We ran r²SCAN on TiCuGaGe (P4/nmm) and found that its elastic stiffness constant C11 is 214 GPa, its elastic stiffness constant C12 is 101 GPa, its elastic stiffness constant C13 is 76.2 GPa, its elastic stiffness constant C33 is 184 GPa, its elastic stiffness constant C44 is 74.9 GPa and its elastic stiffness constant C66 is 107 GPa.

We ran r2SCAN+rVV10 on AgCuS6 (C2/m) and found that its elastic stiffness constant C11 is 37.5 GPa, its elastic stiffness constant C12 is 19.3 GPa, its elastic stiffness constant C13 is 13.2 GPa, its elastic stiffness constant C22 is 95.1 GPa, its elastic stiffness constant C23 is 0.4 GPa and its elastic stiffness constant C33 is 40.9 GPa.

When YZr2Fe9 (R-3m) is calculated with r²SCAN, the elastic stiffness constant C11 is 243 GPa, the elastic stiffness constant C12 is 72.9 GPa, the elastic stiffness constant C13 is 90.5 GPa, the elastic stiffness constant C33 is 258 GPa, the elastic stiffness constant C44 is 72.9 GPa and the elastic stiffness constant C14 is 8.3 GPa.

We ran r²SCAN on ZnSe2O5 (C2/c) and found that its elastic stiffness constant C44 is 27.2 GPa, its elastic stiffness constant C55 is 16.8 GPa, its elastic stiffness constant C66 is 29.5 GPa, its elastic stiffness constant C15 is -2.7 GPa, its elastic stiffness constant C25 is -4.3 GPa and its elastic stiffness constant C35 is -0.1 GPa.

When BiScRuO6 (P-31c) is calculated with r²SCAN, the elastic stiffness constant C11 is 244 GPa, the elastic stiffness constant C12 is 93.6 GPa, the elastic stiffness constant C13 is 82.4 GPa, the elastic stiffness constant C33 is 138 GPa, the elastic stiffness constant C44 is 88.2 GPa and the elastic stiffness constant C15 is 10.8 GPa.

We ran r²SCAN on LaMg14Al (Amm2) and found that its elastic stiffness constant C11 is 76.5 GPa, its elastic stiffness constant C12 is 18.9 GPa, its elastic stiffness constant C13 is 21.9 GPa, its elastic stiffness constant C22 is 73.6 GPa, its elastic stiffness constant C23 is 30.6 GPa and its elastic stiffness constant C33 is 59.1 GPa.

We ran r²SCAN on Al5As2PSe3 (Pmm2) and found that its elastic stiffness constant C44 is 35.4 GPa, its elastic stiffness constant C55 is 44.4 GPa and its elastic stiffness constant C66 is 15.9 GPa.

When Ca3LaB24 (Cmmm) is calculated with r²SCAN, the elastic stiffness constant C11 is 461 GPa, the elastic stiffness constant C12 is 13.5 GPa, the elastic stiffness constant C13 is 12.5 GPa, the elastic stiffness constant C22 is 296 GPa, the elastic stiffness constant C23 is 178 GPa and the elastic stiffness constant C33 is 297 GPa.

We ran r2SCAN+U on NaV(SO4)2 (C2/m) and found that its elastic stiffness constant C44 is 29.8 GPa, its elastic stiffness constant C55 is 22.1 GPa, its elastic stiffness constant C66 is 35.4 GPa, its elastic stiffness constant C15 is -12.3 GPa, its elastic stiffness constant C25 is -10.8 GPa and its elastic stiffness constant C35 is -7.7 GPa.

We ran r²SCAN on CaLaPdSi3 (Fmmm) and found that its elastic stiffness constant C11 is 206 GPa, its elastic stiffness constant C12 is 38.9 GPa, its elastic stiffness constant C13 is 65.1 GPa, its elastic stiffness constant C22 is 126 GPa, its elastic stiffness constant C23 is 40.4 GPa and its elastic stiffness constant C33 is 191 GPa.

When Sr3LaPt8 (R3m) is calculated with r²SCAN, the elastic stiffness constant C11 is 213 GPa, the elastic stiffness constant C12 is 99.9 GPa, the elastic stiffness constant C13 is 93.2 GPa, the elastic stiffness constant C33 is 222 GPa, the elastic stiffness constant C44 is 49.3 GPa and the elastic stiffness constant C14 is -9.8 GPa.

When KInF4 (Pnma) is calculated with r²SCAN, the elastic stiffness constant C11 is 43.9 GPa, the elastic stiffness constant C12 is 18.5 GPa, the elastic stiffness constant C13 is 16.6 GPa, the elastic stiffness constant C22 is 93.5 GPa, the elastic stiffness constant C23 is -1.5 GPa and the elastic stiffness constant C33 is 82.0 GPa.